Calculated properties

HSE06 on r2SCAN geometries predicts that a Ga atom (bonded to 4 O at 1.81 to 1.95 Å) in amorphous Ga-Zn-O with Ga:Zn = 2:1 (defect-free, quenched sample 6) (remark: such values missed their lab check; a learned potential made the glass) has a ⁷¹Ga quadrupole coupling constant (C_Q) of 23.7 MHz.
HSE06 on r2SCAN geometries predicts that a Ga atom (bonded to 4 O; 3.24 Å from the defect) at an O vacancy (charge 0; the missing O was bonded to 1 Ga and 2 Zn; nearest metals Ga at 1.5 Å, Zn at 1.6 Å, Zn at 2.5 Å, Ga at 3.2 Å and Ga at 3.5 Å) in amorphous Ga-Zn-O with Ga:Zn = 5:1 (remark: such values missed their lab check; a learned potential made the glass; the sign means little, as η is near 1) has a ⁷¹Ga quadrupole coupling constant (C_Q) of -20.8 MHz.
r²SCAN predicts that a Ga atom (bonded to 5 O; 3.60 Å from the defect) at an O vacancy (charge 0; the missing O was bonded to 3 Ga; nearest metals Ga at 1.6 Å, Ga at 1.7 Å, Ga at 1.8 Å, Ga at 3.2 Å and Ga at 3.4 Å) in non-crystalline Ga<sub>2</sub>O<sub>3</sub> (remark: such values missed their lab check; a learned potential made the glass) has a ⁷¹Ga quadrupole coupling constant (C_Q) of -13.3 MHz and a quadrupolar asymmetry of 0.52.
r²SCAN gives a Ga atom (bonded to 6 O at 1.89 to 2.17 Å) in amorphous In-Ga oxide (In:Ga = 1:5) (defect-free, quenched sample 3) (remark: such values missed their lab check; a learned potential made the glass) a ⁷¹Ga quadrupole coupling constant (C_Q) of -17.4 MHz and a quadrupolar asymmetry of 0.46.
HSE06 on r2SCAN geometries predicts that a Ga atom (bonded to 6 O at 1.96 to 2.33 Å) in amorphous In-Ga-O with In:Ga = 1:2 (defect-free, quenched sample 4) (remark: such values missed their lab check; a learned potential made the glass) has a ⁷¹Ga quadrupole coupling constant (C_Q) of 12.2 MHz.
r²SCAN predicts that a Ga atom (bonded to 5 O; 2.42 Å from the defect) at interstitial H (charge +1; as a hydroxyl; nearest metals Ga at 2.4 Å, Zn at 2.5 Å, In at 2.6 Å, In at 2.8 Å and Zn at 3.4 Å) in amorphous multicomponent oxide with In, Ga and Zn cations in a mole ratio of 1:4:1 (remark: such values missed their lab check; a learned potential made the glass) has a ⁷¹Ga quadrupole coupling constant (C_Q) of 17.8 MHz and a quadrupolar asymmetry of 0.62.